Computed values

CaInCl₃ (R3m) by DFT-PBEsol → energy of formation -1.8 eV/atom
Hf₂Ti₂Si₃ (C2/m) by WC → density of states within about 0.2 eV of the Fermi level 0.618 states/eV per atom
FeGaO3 (P63/mmc), spins parallel by r²SCAN-L → calculated band gap 0.5 eV; vs lab value: FeGaO3 (Pna21): band gap 2.7 eV (approximate value, photocatalyst powder)
Ag₃Cd₂PO₆ (C2/m) by DFT (r2SCAN) → mean distance from the P site to its 6 nearest neighbours 1.740 Å
LuTaN₂ (P6₃/mmc) by DFT-PBEsol → energy of formation -1.7 eV/atom
Pt₂In₃ (P3̄m1), -4.5% uniaxial strain along [0001] by vdW-DF3-opt2 → calculated band gap 0.0 eV
Fe2MnB2 (P4/mbm) by DFT (LDA) → bulk modulus 291 GPa
ScPt3Ge (P4mm), on the lattice of YPt3Ge by DFT-PBEsol → density of states within about 0.2 eV of the Fermi level 0.385 states/eV per atom, Young's modulus (Hill average) 97.36 GPa, elastic constant C11 189.1 GPa, elastic constant C12 86.64 GPa, elastic constant C13 93.13 GPa, elastic constant C33 229.2 GPa
ZnSnN₂ (P2₁/c) by HSEsol → calculated band gap 1.3 eV
LiLaPt₂Al₂ (P3̄m1) by hybrid DFT (HSE06) → lowest optical phonon at the zone centre (negative if imaginary) 62.00 cm⁻¹
RbIrF₆ (R3̄m), on the lattice of KIrF6 by DFT-PBEsol → net moment 0.2 μB/atom
MnCoB₂ (Pmc2₁) by HSEsol → calculated band gap 0.0 eV
SiTe (Cmc21) by TASK → hole mass (harmonic mean over directions) 0.677 m_e
Lu₄Pd₅In (P4/mmm), on the lattice of Sc4Pd5In by DFT-PBEsol → elastic constant C33 237.9 GPa, elastic constant C44 66.16 GPa, Poisson's ratio (Hill average) 0.350, longitudinal speed of sound in a polycrystal 4.397 km/s, transverse speed of sound in a polycrystal 2.110 km/s, elastic Debye temperature 272.6 K
Mn₂AgAl₃ (P4/mmm) by PET-OMat-S (machine-learned potential) → bulk modulus 119 GPa
ordered Cs₀.₇₅Na₀.₂₅Te (Immm) by vdW-DF-cx (remark: doubtful: the gap is so narrow that the bands may be inverted) → hole mass (harmonic mean over directions) 1.012 m_e